Pd6Al2P (P-62m) by r²SCAN => free-carrier plasma energy without interband screening 4.40 eV, smallest principal Drude plasma energy ħω_p 3.84 eV, energy of the lowest plasmon mode 16.04 eV, αs (opaque sample) 43 %, luminous transmittance T_lum for a 10 nm thin film 18 %, hyperbolic bandwidth 0.00 eV
Ru2InSn (Fm-3m) by r²SCAN => N(EF) with SOC 0.32 per eV per atom
Ti2SbS (R3m) by r²SCAN => ħω_p 4.05 eV, RMS Fermi velocity 4.12 ×10⁵ m/s, electrical resistivity times electron MFP 13.1 ×10⁻¹⁶ Ω m², lowest free-carrier plasma energy 4.00 eV, ωp,max 4.13 eV, ρλ product along the best axis 12.8 ×10⁻¹⁶ Ω m²
Y2RhSi2 (C2/m) by r²SCAN => E_f -1.03 eV per atom
LuPa2O6 (Immm) by r²SCAN => calculated E_gap 0.00 eV
layered LiCrO2 (R-3m) by r2SCAN+U shifted to the HSE06 gap => static refractive index n(0) 2.02, high-frequency dielectric constant 4.07, index of refraction n for 589 nm light 2.06, long-wavelength birefringence 0.147, birefringence value (Δn) at λ = 589 nm 0.162, reciprocal dispersive power 36
Ba8PtAgAu2 (P2/m) by r²SCAN => calculated E_gap 0.00 eV
Zr4In2BN (P-3m1) by r²SCAN => product of resistivity and electron mean free path along the least favourable axis 51.0 ×10⁻¹⁶ Ω m²
Y2RuIn8 (P4/mmm) by r²SCAN => ħω_p 4.21 eV, RMS Fermi velocity 7.14 ×10⁵ m/s, electrical resistivity times electron MFP 20.6 ×10⁻¹⁶ Ω m², lowest free-carrier plasma energy 3.47 eV, ωp,max 4.53 eV, ρλ product along the best axis 18.0 ×10⁻¹⁶ Ω m²
Fr2BeTe2 (Ibam) by r2SCAN+rVV10 => average volume per atom 40.7 Å³/atom
ScNbSi (I4/mmm) by r²SCAN => average volume per atom 18.5 Å³/atom
Y2AgAu4Al3 (P-4m2) by r²SCAN => optical dielectric constant (real part, 633 nm) -12, Im(ε) at 633 nm 8.8
ZnNiF5 (P21/c) by HSE => calculated E_gap 3.18 eV
CoZn (P4/nmm) by r2SCAN+SOC => mL(Co) with spins along the c direction 0.069 μB, orbital magnetic moment of cobalt with spins along the a axis 0.075 μB
C10H8O2 (P21) by r2SCAN+rVV10 => average QTAIM atomic volume of C 9.8 Å^3, average QTAIM atomic volume of H 6.4 Å^3, average QTAIM atomic volume of O 15.5 Å^3
CaCoSi2O6 (C2/c) by HSE => calculated minimum vertical gap between the valence and conduction bands 4.76 eV
Ca2NiPd3As4 (P-4m2) by r²SCAN => imaginary dielectric function ε2 (interband only) at 0.5 eV 97, imaginary dielectric function ε2 (interband only) at 0.75 eV 45, imaginary dielectric function ε2 (interband only) at 1 eV 32, imaginary dielectric function ε2 (interband only) at 1.25 eV 30, imaginary dielectric function ε2 (interband only) at 1.5 eV 15, imaginary dielectric function ε2 (interband only) at 2 eV 7.8
Sr4Cu2Al3 (C2/m) by r²SCAN => C46 -7.5 GPa
C7H15BF3N3O3S (P-1) by r2SCAN+rVV10 => ΔE(VB1–VB2) 0.00 eV
SrPtGe2 (R-3m) by r²SCAN => nearest-neighbour bond length d(Pt–Ge) 2.57 Å, nearest-neighbour bond length d(Sr–Ge) 3.16 Å
Hf3Ni4Bi2Sb2 (I-42m) by r2SCAN shifted to the HSE06 gap => static refractive index n(0) 4.27, high-frequency dielectric constant 18.2, index of refraction n for 589 nm light 5.44, long-wavelength birefringence 0.003, birefringence value (Δn) at λ = 589 nm 0.015, optical absorption edge at 1 μm⁻¹ (direct transitions only) 1.33 eV
LaGdZn2Sb2O2 (P4mm) by r²SCAN => effective mass of electrons in the (001) plane 0.14 m_0, electron effective mass along c 2.1 m_0
Na4AgAt5 (R-3m) by r2SCAN+rVV10 => average QTAIM atomic volume of Na 10.4 Å^3, average QTAIM atomic volume of Ag 22.6 Å^3, average QTAIM atomic volume of At 56.1 Å^3
melilite-type Gd2Be2GeO7 by r²SCAN => calculated E_gap 4.95 eV
Rb2NaInSb2 (Ibam) by r2SCAN+rVV10 shifted to the HSE06 gap => refractive index na at 589 nm 3.64, n (E ∥ b, λ = 589 nm) 3.33, real part of the refractive index for E ∥ c at 589 nm 3.58
Ti2AgAl3 (R-3m) by r²SCAN => average Ti Bader charge 1.04 e, average Ag Bader charge -2.63 e, average Al Bader charge 0.18 e
Ta5Nb4Al (C2/m) by r²SCAN => hyperbolic bandwidth 0.00 eV, interband ε2 averaged over 800–2500 nm 73
BaSrCa2Cu (P4/mmm) by r²SCAN => product of resistivity and electron mean free path along the least favourable axis 29.4 ×10⁻¹⁶ Ω m², current spin polarization 14 %
Ba2Mg3F10 (C2/m) by r²SCAN => C11 152 GPa, C12 50.4 GPa, C13 53.6 GPa, C22 128 GPa, C23 58.5 GPa, C33 100 GPa
GdB12H12 (Cc) by r²SCAN => magnetization 0.37 T, P(EF) -34 %
BaPt3In4 (R-3m) by r²SCAN => ħω_p 4.39 eV, RMS Fermi velocity 6.67 ×10⁵ m/s, electrical resistivity times electron MFP 19.6 ×10⁻¹⁶ Ω m², lowest free-carrier plasma energy 2.77 eV, ωp,max 5.01 eV, ρλ product along the best axis 15.2 ×10⁻¹⁶ Ω m²
LaMn4P12 (Im-3) by r²SCAN => relative change in magnetic moment per unit volumetric strain, (dM/M)/(dV/V) 1.74, B 137 GPa